DFT results

Task: estimate the r²SCAN result for the (101) surface of CaAg2Ga (Pnma).
Answer: work function φ 2.93 eV

Q: What does r²SCAN give for the (103) surface plane of CaPtGe2 (calcium platinum germanide) (#71)?
A: The work function φ is 3.72 eV.

Task: estimate the r²SCAN result for the (001) surface of ScZr2Sb (I-4).
Answer: work function φ 3.54 eV

Task: estimate the r²SCAN result for the (21-37) surface of PdAu6 (R-3m).
Answer: work function φ 5.14 eV

Q: What does r²SCAN give for the (100) surface of Mg2IrAl (F-43m)?
A: The work function φ is 3.42 eV.

Task: estimate the r²SCAN result for intermetallic Ni3Pt4(001) surface (#139).
Answer: work function φ 5.52 eV

Task: estimate the r²SCAN result for the (0001) surface of Hf3O (R-3c).
Answer: work function φ 4.29 eV

Q: What does r²SCAN give for intermetallic ThSc2Fe9(0001) surface (#166)?
A: The work function φ is 3.16 eV.

Task: estimate the r²SCAN+rVV10 result for the (211) surface plane of HfZr2Ge2 (hafnium zirconium germanide) (#127).
Answer: work function φ 3.88 eV

Task: estimate the r²SCAN result for the (210) surface of LiTl (Pm-3m).
Answer: work function φ 3.41 eV

Q: What does r²SCAN give for intermetallic PaTiTc2(110) surface (#225)?
A: The work function φ is 3.85 eV.

Task: estimate the r²SCAN result for intermetallic LiMgAg3(105) surface (#123).
Answer: work function φ 3.89 eV

Q: What does r²SCAN give for the (110) surface plane of Sc3ZnN (scandium zinc nitride) (#221)?
A: The work function φ is 2.64 eV.

Q: What does r²SCAN give for CuPSe(010) surface (#62)?
A: The work function φ is 5.27 eV.

Task: estimate the r²SCAN result for the (11-20) surface of GdPt2Sn (P63/mmc).
Answer: work function φ 3.99 eV

Q: What does r²SCAN give for the (201) surface plane of SrPdSi (strontium palladium silicide) (#198)?
A: The work function φ is 3.38 eV.